DFT results

compound & symmetry & system & theory & remark & result \\
\hline
tetragonal HfAl$_{2}$Mn$_{3}$ & P4/mmm, tetragonal & shear strain of +3.6% between the [100] and [001] directions & AM05 & - & density of states within about 0.2 eV of the Fermi level 1.064 states/eV per atom; spin polarisation near the Fermi level -38.11 %; largest spin moment on one atom 2.768 μB \\
ZrPbTe & P4/nmm & - & DFT-LDA & - & density of states within about 0.2 eV of the Fermi level 0.306 states/eV per atom \\
ZrTiBSe & P-6m2 & - & LAK & - & density of states within about 0.2 eV of the Fermi level 0.469 states/eV per atom \\
orthorhombic Nb$_{3}$Mo$_{3}$RuRh & Pmm2, orthorhombic & - & HSEsol & - & density of states within about 0.2 eV of the Fermi level 0.743 states/eV per atom \\
cubic W$_{3}$Ta & Pm$\bar{3}$n, cubic & - & GGA-PBEsol & doubtful & density of states within about 0.2 eV of the Fermi level 0.668 states/eV per atom \\
trigonal CaLaNi$_{2}$As$_{2}$ & P$\bar{3}$m1, trigonal & - & optB86b-vdW & - & density of states within about 0.2 eV of the Fermi level 0.442 states/eV per atom \\
Co2RhAl & P4/mmm & - & r²SCAN-L & - & density of states within about 0.2 eV of the Fermi level 0.987 states/eV per atom; mean Fermi velocity 2.367 10⁵ m/s; spin polarisation near the Fermi level -67.05 %; largest spin moment on one atom 1.719 μB \\
HfTa3Nb2C3 & P3m1 & - & HSE & doubtful & density of states within about 0.2 eV of the Fermi level 0.363 states/eV per atom \\
TiPdCoGa & F-43m & - & GGA-PBEsol & - & density of states within about 0.2 eV of the Fermi level 0.900 states/eV per atom; mean Fermi velocity 2.636 10⁵ m/s; spin polarisation near the Fermi level -11.13 %; largest spin moment on one atom 0.479 μB \\
FePt2Hg & P4/mmm & on the lattice of FePt2Zn & HSE & - & density of states within about 0.2 eV of the Fermi level 0.255 states/eV per atom; spin polarisation near the Fermi level -38.84 %; largest spin moment on one atom 3.599 μB \\
tetragonal TaMo$_{4}$ & I4/m, tetragonal & ε$_{biax}$ = +2.4% in the (001) plane & DFT-LDA & - & density of states within about 0.2 eV of the Fermi level 0.526 states/eV per atom \\
tetragonal Mg$_{3}$SnS$_{4}$ & P4/mmm, tetragonal & - & r²SCAN+SOC & - & density of states within about 0.2 eV of the Fermi level 0.018 states/eV per atom \\